DFT results

| crystal | symmetry | system | method | remark | result | measured |
|---|---|---|---|---|---|---|
| nickel monosilicide | Pmmn | -2.25% strain applied along the [100] axis | PBEsol | - | DOS within ~0.2 eV of EF 0.270 states/eV per atom; avg. Fermi velocity vF 5.795 10⁵ m/s; energy relative to the unstrained structure 1.679 meV atom⁻¹; uniaxial stress (tension positive) -1.832 GPa | - |
| RuNi3Ge2Si2 | Pm | (001) plane strained biaxially by -3% | PBEsol | - | DOS within ~0.2 eV of EF 0.239 states/eV per atom; energy relative to the unstrained structure 22.54 meV atom⁻¹; average in-plane stress (tensile positive) -9.495 GPa | - |
| Ag2CuSn | Pmn21 | - | r2SCAN | - | DOS within ~0.2 eV of EF 0.260 states/eV per atom | - |
| MgGaP2C2 | Pmm2 | - | r2SCAN | doubtful | DOS within ~0.2 eV of EF 0.247 states/eV per atom | - |
| molybdenum tin selenide (MoSnSe4) | - | two-dimensional (2D) nanosheet | PBE | - | DOS within ~0.2 eV of EF 0.557 states/eV per atom | - |
| In2CuSn intermetallic | C2/m | at 2 GPa | PBEsol+D3(BJ) | - | DOS within ~0.2 eV of EF 0.373 states/eV per atom; avg. Fermi velocity vF 11.49 10⁵ m/s | - |
| zirconium nitride | Fm-3m | at 10 GPa | revTPSS | - | DOS within ~0.2 eV of EF 0.316 states/eV per atom; avg. Fermi velocity vF 10.61 10⁵ m/s | - |
| sodium lithium niobium sulfide (NaLiNbS2) | P3m1 | - | PBEsol | - | DOS within ~0.2 eV of EF 0.436 states/eV per atom | - |
| TiNiAl4 intermetallic | Amm2 | shear strain of +3% between the [100] and [001] directions | PBEsol | - | DOS within ~0.2 eV of EF 0.541 states/eV per atom; energy relative to the unstrained structure 3.776 meV atom⁻¹; shear stress 2.805 GPa | - |
| Fe5Co4Ni | Cmmm | +2.4% biaxial strain in the (001) plane, other dimensions held | PBEsol | - | DOS within ~0.2 eV of EF 1.002 states/eV per atom; spin polarisation near the Fermi level -70.61 %; maximum site-projected spin moment 2.755 Bohr magnetons; average in-plane stress (tensile positive) 9.575 GPa | - |
| Fe2PtNi intermetallic | Pmmm | - | BLYP | - | DOS within ~0.2 eV of EF 0.589 states/eV per atom; avg. Fermi velocity vF 4.310 10⁵ m/s; spin polarisation near the Fermi level -46.30 %; maximum site-projected spin moment 2.686 Bohr magnetons | - |
| MoHg6 intermetallic | Fm-3m | - | TPSS | doubtful | DOS within ~0.2 eV of EF 0.371 states/eV per atom | - |
| B2 AlRu | Pm-3m | uniaxial ε_[111] = -3%, ε⊥ = 0 | PBEsol | - | DOS within ~0.2 eV of EF 0.739 states/eV per atom; avg. Fermi velocity vF 5.881 10⁵ m/s; energy relative to the unstrained structure 16.79 meV atom⁻¹; uniaxial stress (tension positive) -14.05 GPa | - |
| LaRu3Si2 | P6/mmm | +1% biaxial strain in the (10-10) plane | r2SCAN | - | DOS within ~0.2 eV of EF 0.880 states/eV per atom | - |
| cobalt nickel silicide (CoNiSi4) | P4/mmm | (001) plane strained biaxially by -1.5% | PBE | - | DOS within ~0.2 eV of EF 0.186 states/eV per atom | - |
| Pd3Li intermetallic | Pm-3m | - | PBEsol | - | DOS within ~0.2 eV of EF 0.911 states/eV per atom; avg. Fermi velocity vF 3.238 10⁵ m/s | - |
| InBNSb | P3m1 | +2.4% equibiaxial strain in (0001), other strain components zero | r²SCAN+SOC | - | DOS within ~0.2 eV of EF 0.120 states/eV per atom | - |
| TaWS2Te2 | Cm | +3% strain applied along the [010] axis | rev-vdW-DF2 | - | DOS within ~0.2 eV of EF 0.677 states/eV per atom; energy relative to the unstrained structure 8.485 meV atom⁻¹; uniaxial stress (tension positive) 4.142 GPa | - |
| silver antimonide (Ag2Sb) | P4/nmm | - | PBE | - | DOS within ~0.2 eV of EF 0.366 states/eV per atom | - |
| Ta2NbN3 | P-6 | - | LDA | doubtful | DOS within ~0.2 eV of EF 0.104 states/eV per atom | - |
| δ-titanium nitride | - | - | PBE | - | DOS within ~0.2 eV of EF 0.426 states/eV per atom; avg. Fermi velocity vF 6.998 10⁵ m/s; VRH shear modulus G 186.3 GPa; Young's modulus E in the Hill approximation 456.6 GPa; C11 578.3 GPa; C12 126.9 GPa | shear modulus 176.2 GPa, Young's modulus 340 GPa, C11 625 GPa (cubic), C12 171 GPa (cubic) |
| Cu5Sn3 intermetallic | P-6m2 | - | PBE | - | DOS within ~0.2 eV of EF 0.303 states/eV per atom | - |
| ruthenium nickel silicide (RuNi2Si) | Fm-3m | in the unit cell of RuNi2Ge | WC | - | DOS within ~0.2 eV of EF 1.306 states/eV per atom; avg. Fermi velocity vF 1.654 10⁵ m/s; maximum site-projected spin moment 0.000 Bohr magnetons | - |
| calcium diazenide | I4/mmm | - | PBE+D3(BJ) | - | DOS within ~0.2 eV of EF 0.444 states/eV per atom; avg. Fermi velocity vF 5.479 10⁵ m/s | - |